Simulation summary

## methylated amorphous SiO₂ as a model for SiOCH, with 2.8 Si–CH₃ nm⁻² and 1.4 OH nm⁻², reaction [C4H12NSi]* + Ru(acac)2(CO)2 → [C4H12NSi]Ru(acac)2(CO)* + CO (Ru(acac)2(CO)2 = bis(acetylacetonato)dicarbonylruthenium) at a full inhibitor layer of bis(dimethylamino)dimethylsilane (bound by SiMe2(NMe2)2 + H* → SiC4H12N* + C2H7N; 0.7 per nm²), 1.45 nm² periodic slab, gas held at 10 Pa
transition-state theory on HSE06-D3(BJ)//r2SCAN+rVV10 results
remark: not checked against measurements; one patch of a glass that a learned potential made; the slab may have a lower form; with estimated vibrations
lg(k/s⁻¹) for the reaction starting from the adsorbed state, 250 °C: -10.6